| formula | space group | case | functional | remark | result |
|---|---|---|---|---|---|
| In-doped, O-deficient anatase TiO₂ (4 In_Ti + 2 V_O in 8 f.u.) | - | space group C2/m, lowest-energy configuration sampled, fully relaxed at zero pressure, a ≤ b in the parent anatase frame, single domain, strain held fixed, 0 K | LDA | the same calculation in r2SCAN+rVV10 missed its lab check; the anatase cell is partly reconstructed | c-axis relative permittivity between −1 and +1 MV/cm 15.3; induced dipole moment per unit volume along c in a 1 MV/cm field 1.27 μC cm⁻²; W_st (1 MV/cm, E ∥ c) 0.63 J/cm³ |
| amorphous In-Ga-Zn oxide (In:Ga:Zn = 5:1:3) | - | O atom (bonded to 3 In and 1 Zn; 3.86 Å from the defect) at interstitial H (charge -1; as H on metal; nearest metals In at 1.9 Å, In at 2.1 Å, Ga at 2.2 Å, Zn at 3.0 Å and Zn at 3.1 Å) | r2SCAN | not checked against measurements; a learned potential made the glass; usually not the lowest form at this charge; without the cell's charged background, about 0.2 eV higher per unit of positive charge; with the core hole its sign may differ | initial-state oxygen 1s core-electron binding energy minus its mean value in the film without defects -0.09 eV; initial-state contribution to the O 1s binding energy shift, referenced to the same atom with no defect present -0.10 eV |
| WOCl₄ + Si₂H₆ → WO(SiH₃)Cl₃ + SiH₃Cl (silylation, gas phase) | - | - | ωB97X-D3(BJ) | - | bond length r(W–Cl) (reactant 1, reacting bond) 2.28 angstrom; Mayer bond order (MBO) of the reactive W–Cl bond in the first reactant 1.10; net charge on the W atom in reactant 1 by Hirshfeld partitioning 0.69 e; Si–Si distance of the second reactant's reacting bond 2.33 angstrom; Mayer bond order of the reacting Si–Si bond in the second reactant 0.95; q(Si) (Hirshfeld, reacting atom of reactant 2) 0.2 e |
| wz-Al₀.₈₃Sc₀.₁₇N with O impurities on 6.25% of anion lattice sites, compensated by vacancies on 2.08% of cation lattice sites | - | fully relaxed, single Al₃₉Sc₈N₄₅O₃ SQS | r2SCAN | - | stiffened longitudinal acoustic velocity along c 9.69 km s⁻¹ |
| a-InGaO (In:Ga = 2:1) | - | Ga atom (bonded to 4 O; 2.28 Å from the defect) at interstitial H (charge -1; as H on metal; nearest metals In at 1.8 Å, In at 2.2 Å, Ga at 2.3 Å, In at 2.6 Å and Ga at 3.5 Å) | LAK on r2SCAN geometries | such values missed their lab check; a learned potential made the glass; usually not the lowest form at this charge | NQCC C_Q for Ga-71 33.9 MHz |
| bare Ge(100), with buckled dimers (p(2×2)) | - | Mo atom (in C5MoO5; bonded to 5 C, and to 2 Ge of the surface) of reacted Mo(CO)6 (split into C5MoO5 (on Ge) and CO (on Ge)), coverage 0.78 per nm² | r2SCAN ΔSCF on r2SCAN+rVV10 geometries | its lab check passed, but had no case like this; its calibration, in a metal, may not carry over; other products may be lower; less sure for a transition metal in a compound | E_B(Mo 3d5/2) (adsorbate-free surface E_vac = 0, calibrated to one experimental line) 233.08 eV |
| reaction 2 Ir(EtCp)(cod)(g) + 9 Al(N(CH3)2)3(g) → Ir2Al9(s) + 27 CH3NCH2(g) + 15 C2H4(g) + 9/2 H2(g) | - | cod: 1,5-cyclooctadiene | CCSD(T) with measured sublimation enthalpies and rev-vdW-DF2's formation energy of the solid | - | ΔH(298 K) of reaction 36.30 eV |
| diamond cubic silicon | Fd3̄m | K at an interstitial site (Kᵢ), in the q = +1 charge state | HSE06 | - | K self-force constant (same in all directions) 13.5 eV/Å² |
| the gas-phase ion-pair formation e⁻ + CF2ClCF2Cl → CF2ClCFCl⁺ + F⁻ + e⁻ | - | parent molecule: 1,2-dichlorotetrafluoroethane | r2SCAN-D4//ωB97X-D3(BJ) | not checked against measurements | thermochemical reaction threshold ΔE(0 K) 10.17 eV |
| gaseous BiBr⁺ | - | doublet, cation of: bismuth monobromide | ωB97X-D3(BJ) | - | Hirshfeld charge q(Bi) 0.91 e; Hirshfeld charge q(Br) 0.09 e; Hirshfeld ρ_s(Bi) 0.90; Hirshfeld ρ_s(Br) 0.10 |
| (Zn, Hf)-codoped w-AlN with Zn on 16.7% and Hf on 16.7% of cation sites | - | (0001) thin film under -3% biaxial strain, one quasirandom Al₃₂Zn₈Hf₈N₄₈ supercell | r2SCAN | the same calculation in r2SCAN+rVV10 missed its lab check | squared thickness-mode coupling factor k_t² 4.7 % |
| amorphous In2O3 | - | O atom (bonded to 3 In at 2.10 to 2.13 Å), defect-free, quenched sample 1 | LAK on r2SCAN geometries | such values missed their lab check; a learned potential made the glass | ¹⁷O quadrupole coupling constant (C_Q) 3.97 MHz |
| Ni substituting for Al at the Σ5 (310)[001] symmetric tilt grain boundary in CsCl-type RuAl | - | substituting on the most compressed Al site, one solute atom per 0.84 nm² | r2SCAN | not checked against measurements | ΔE_seg from a substitutional site in bulk RuAl (negative = attractive) 0.12 eV |
| gaseous SiMeF3 | - | name: trifluoro(methyl)silane | CCSD(T)//ωB97X-D3(BJ) | not checked against measurements | vertical ionisation energy (VIE) 13.26 eV; adiabatic IE 11.73 eV |
| gas-phase reaction [Cd(NMe2)2]2 → 2 Cd(NMe2)2 | - | - | ωB97M-V//PBE0-D3(BJ) | not checked against measurements | dissociation enthalpy (T = 298 K) 136.6 kJ/mol; Gibbs energy change on reaction at 298 K and 1 bar 80 kJ/mol; Gibbs energy change on reaction at 500 K and 1 bar 39 kJ/mol; Gibbs energy change on reaction at 700 K and 1 bar 0.0 kJ/mol |
| reaction Ni(EtCp)2* + H* → Ni(EtCp)* + EtCpH* on Si-terminated NiSi2(111) | - | EtCpH: 1-ethylcyclopentadiene | r2SCAN+rVV10//rev-vdW-DF2 | this method puts whole depositions too far uphill | reaction energy E_rxn, non-interacting separate adsorbates -2.02 eV |
| bilayer heterojunction with a MoS₂ top layer and a polar CuBiP₂S₆ bottom layer | - | (2×2)/(1×1) supercell, lattice mismatch taken up by the polar layer, its dipole and Cu side facing MoS₂ | HSE06-D3(BJ) on r2SCAN+rVV10 geometries | not checked against measurements | out-of-plane electrostatic potential difference Δφ, vacuum above minus below 0.250 V |
| zinc blende aluminum phosphide | - | substitutional Cu impurity at the Al site (Cu_Al), charge state -2, free-carrier scattering neglected, defect concentration 1 × 10²⁰ cm⁻³ | r2SCAN + T-matrix and Boltzmann transport | this method missed its lab check on dopants that give free carriers; the defect's scattering is probably a little low | κ_lat at 300 K with the defect modeled as a pure force-constant perturbation 76.3 W/(m K) |
| O vacancy with added Cl near the amorphous HfO₂/amorphous InGaZn₄O₇ interface | - | within non-crystalline HfO₂, 0.2 Å from interface no. 1 | HSE06 | one site in one model; shallow levels aren't counted | stable charge state across the a-InGaZn₄O₇ band gap 1 e |
| added hydrogen atom in amorphous Ti₃₇Al₂₇C₃₆ | - | in one cell, at the highest saddle of the easiest endless path, with nearby atoms Al 1.66, Ti 1.83, C 2.14 Å away | r2SCAN | a learned potential made the glass | net Bader charge of the hydrogen atom -0.78 e; partial atomic volume Ω_H (rough estimate) 2.5 Å3; maximum host-atom displacement d_max (found for aluminum) 0.20 angstrom |
| gas-phase dissociative electron attachment e⁻ + WO2Me2 → WO2Me + CH3⁻ | - | - | CCSD(T)//ωB97X-D3(BJ) | not checked against measurements; some of this molecule's thresholds have a large triples correction | thermochemical reaction threshold ΔE(0 K) 3.45 eV |
| rutile tin dioxide | P4₂/mnm | Ga–Sb defect pair (Ga_Sn–Sb_Sn), charge 0, atom: O with 1 Sb at 1.98 Å, 1 Ga at 2.08 Å and 1 Sn at 2.08 Å, 2.0 Å from the defect | r2SCAN | - | net Bader charge on O in the ground state -1.27 e; shift in the QTAIM atomic charge of O from its value in the defect-free crystal 0.02 e |
| 2H-molybdenum diselenide | P6₃/mmc | substitutional Ru impurity at the Mo site (Ru_Mo) | DD-RSH-CAM | less sure for a partly filled d or f shell | trap level E_t − E_v (+1/0) 0.47 eV; trap depth E_c − E_t (+1/0) 0.92 eV; trap level E_t − E_v (0/−1) 1.08 eV; trap depth E_c − E_t (0/−1) 0.31 eV |
| CH₃C(N)N* dissociation to CH₃CN* + N* at the (0001) surface of cobalt | - | - | rev-vdW-DF2 | this method missed its lab check; the program warned about an electronic state | activation energy from the adsorbed reactant 0.81 eV |